Simulation summary

β-silicon nitride, P_N, nitrogen site having 3 silicon neighbours, mean distance 1.73 Å, excess of spin-up over spin-down worth 0 μB at charge +2 and 1 μB at charge +1 / r2SCAN meta-GGA (remark: one charge is never the lowest (negative U); such energies were too low in their lab check) / vertical emission energy for recombination of a conduction band electron with the defect in charge state +2 2.06 eV / vertical excitation energy from the VBM to the defect level, initial charge state +2 2.93 eV
the gas-phase reaction AlMe2(NHMe) → AlHMe2 + HN=CH2 / transition-state theory on ωB97M(2)//PBE0-D3(BJ) (remark: not checked against measurements; the saddle lies below the separated products) / log10 k∞ (s⁻¹) at 200 °C -6.4 / log10 k∞ (s⁻¹) at 300 °C -3.1 / log10 k∞ (s⁻¹) at 400 °C -0.7
SiBr4 adsorbed on Si-terminated TiSi(210) (axes b < c < a) / optB88-vdW//rev-vdW-DF2 (remark: the same calculation in rev-vdW-DF2 missed its lab check) / chemisorption or physisorption energy (negative if bound) -0.88 eV / formation energy relative to HBr(g), SiH4(g) and H2(g) -3.97 eV
rearranged amorphous SiO2 surface with free OH at an adsorbed HCl coverage of 2.8 nm⁻², 1.45 nm² surface cell / RPBE//r²SCAN+rVV10 (remark: a rebuilt layer, which a real surface needn't reach; one patch of a glass that a learned potential made) / ΔE_vac vs. the unmodified surface (referenced to the potential deep in the slab) 0.44 eV
wurtzite-type Al0.83Sc0.17N with gadolinium substituted on 12.5% of the cation sites, zero stress, one Al34Sc8Gd6N48 special quasirandom structure (SQS) / HSE06 hybrid DFT (remark: the same calculation in r2SCAN+rVV10 missed its lab check) / ε_∞ perpendicular to c 4.82 / extraordinary component of the high-frequency dielectric tensor, E ∥ c 5.01
the aqueous conversion of [Ni(HO2)3(H2O)3]⁻ (octahedral, triplet, ligand bound by 3 O, protonated at O ×3) to [Ni(HO2)2(H2O2)(OH)(H2O)2]⁻ (octahedral, triplet, ligand bound by 2 O and 1 OH, protonated at O ×3 and coordinated O), balanced by liquid water; ligand, in any protonation state: peroxide / PBE0-D3(BJ)/SMD//B3LYP-D4 with no outer waters (remark: not checked against measurements) / standard Gibbs free energy change at 25 °C 1.1 kJ mol⁻¹
the aqueous cleavage of the Si-Sn bond of SiF3-SnH3 (a cluster model of SiGeSn) by HF2⁻, 3 further explicit waters, etchant at 1 mol/L, associative path / ωB97M-V/SMD//B3LYP-D4 (remark: this method missed its lab check; rough, as its top isn't a saddle) / gas-phase electronic contribution to the activation free energy at 25 °C -63.3 kJ mol⁻¹ / contribution of implicit solvation to the free energy of activation at 25 °C 37.5 kJ mol⁻¹ / zero-point component ΔE_ZPE of the Gibbs activation energy at 25 °C 1.9 kJ mol⁻¹ / ΔH‡_thermal (25 °C, excl. ZPE) 3.3 kJ mol⁻¹ / entropic contribution (−TΔS‡) to the Gibbs free energy of activation at 25 °C 45.4 kJ mol⁻¹
O at a subsurface interstitial site of the Al/Ir-terminated IrAl(110) surface, O coverage 9.8 atoms/nm² (5 per cell), most weakly bound atom at its most stable site 2.15–4.3 Å below the surface, the rest staying adsorbed / rev-vdW-DF2 (remark: a whole plane shifted sideways, so it may depend on the slab's size; metastable, as a structure with a displaced host atom lies lower) / vertical offset of O above the highest atoms of the clean substrate -3.21 Å / shortest d(O–Al) 1.85 Å / shortest d(O–Ir) 2.05 Å / distance d_O–O to the nearest neighbouring O of the overlayer 4.60 Å / Bader net atomic charge Q(O) -1.41 e
GaP (gallium phosphide), Cr_Ga / r2SCAN meta-GGA / Bader charge of the Cr atom in charge state +1 1.13 e / Bader charge of the Cr atom in charge state 0 1.10 e / Bader charge of the Cr atom in charge state -1 1.00 e / Bader charge of the Cr atom in charge state -2 0.84 e
Pb-doped Si (Fd-3m, 7.7×10²⁰ cm⁻³, 1.56 at.% substitutional Pb), periodic charge-neutral doping, pristine r2SCAN lattice constants, SOC not included / HSE06 on r²SCAN geometries (remark: not checked against measurements) / zone-folding-corrected conduction-band group velocity relative to the undoped band's, at the Fermi level that one electron per dopant would give 1 / unfolded conduction-band spectral weight at the Fermi level expected for one electron per dopant 94 % / Pb character of the conduction band at the Fermi level corresponding to one electron per dopant 2.8 % / projected weight of the undoped conduction band on the atom to be replaced, at the level one electron per dopant would reach 1.6 %
bare Cu(111) slab, tetrakis(dimethylamido)hafnium adsorbed on a full inhibitor layer of hexanethiol (bound by HexSH → C6H13S* + ½ H2; 6.1 per nm²), 1.48 nm² supercell, gas pressure 10 Pa / transition-state theory on optB88-vdW//r²SCAN+rVV10 (remark: not checked against measurements; with estimated vibrations) / log10 θ_mol,eq (fractional, non-reactive) at 250 °C -10.0
wz-AlN:Mg,Ta with 16.7% Mg and 8.33% Ta as percentages of all cation sites, (0001) film, 0% biaxial strain, one Al36Mg8Ta4N48 SQS / r²SCAN+rVV10 / Bader charge of Al (average) 2.50 e / Bader charge of Mg (average) 1.70 e / Bader charge of Ta (average) 2.50 e / Bader charge of N (average) -2.36 e
amorphous ternary oxide containing indium and gallium in a mole ratio of 1 to 5, O atom (bonded to 3 Ga; 2.77 Å from the defect) at interstitial H (charge -1; as a hydroxyl; nearest metals Ga at 2.6 Å, Ga at 2.6 Å, In at 2.8 Å, Ga at 3.1 Å and Ga at 3.1 Å) / r2SCAN meta-GGA (remark: not checked against measurements; a learned potential made the glass; metals trap two of the electrons, and in HSE06 such forms are almost never as stable as charge +1; without the cell's charged background, about 0.2 eV higher per unit of positive charge; with the core hole its sign may differ) / initial-state chemical shift of the O 1s binding energy from its mean in the defect-free film -0.17 eV / initial-state ΔBE(O 1s) vs. the same atom without the defect 0.09 eV
zinc blende SiGe (space group F-43m, cubic), P_Si–H_i pair, an ordered alloy, charge +1, spin 1/2, about C3v symmetry, nucleus: P with 1 H at 1.50 Å and 3 Ge at 2.37 to 2.38 Å, part of the defect, 3.35 Å from the atom with the most spin / HSE06 hybrid DFT (remark: this charge is never the stable one) / ∫(ρ↑ − ρ↓) dV over the atom's Voronoi cell 0.201 electrons / local s-channel spin population (PAW-sphere projection) 0.021 electrons / integrated p spin density inside the atomic PAW sphere 0.128 electrons / d-projected spin magnetization within the atom's PAW sphere -0.001 electrons
reaction cyclo[CH2CH2CH2CHCH]* → cyclo[CH2CH2CHCHCH]* + H* on N-terminated ε-TaN(10-11) / r²SCAN+rVV10//rev-vdW-DF2 (remark: not checked against measurements) / reaction energy for separately adsorbed reactants and products -0.61 eV
the reaction BHN(C(CH3)(NCH3))(CH3)* → BN(C(CH3)(NCH3))(CH3)* + H* on Ru(10-15) / r²SCAN+rVV10//rev-vdW-DF2 (remark: not checked against measurements; a bond is so stretched that an adsorbate may be little more than its pieces) / reaction energy for separately adsorbed reactants and products -0.51 eV